non-crystalline Ga2O3, O atom (bonded to 3 Ga; 3.37 Å from the defect) at interstitial H (charge -1; as H on metal; nearest metals Ga at 1.6 Å, Ga at 2.3 Å, Ga at 3.0 Å, Ga at 3.1 Å and Ga at 3.2 Å) | LAK on r2SCAN geometries (remark: such values missed their lab check; a learned potential made the glass; usually not the lowest form at this charge) | oxygen-17 quadrupolar coupling C_Q: 3.89 MHz
amorphous SiO2 covered with Si-CH3 at 4.1 per 100 Å², one impact of a neutral 15 eV Ar atom, normal incidence, aimed 0.1 Å from the highest Si atom, on a line passing 1.28 Å from H 1.7 Å above the top and 1.40 Å from C 0.8 Å above the top, slab at 0 K | r2SCAN molecular dynamics (remark: the total energy wasn't well conserved; one trajectory, not a mean; a learned potential made the glass) | largest kinetic energy acquired by a recoiling O atom of the target: 1.54 eV | largest kinetic energy acquired by a recoiling Si atom of the target: 1.60 eV | largest kinetic energy acquired by a recoiling C atom of the target: 2.32 eV | largest kinetic energy acquired by a recoiling H atom of the target: 0.44 eV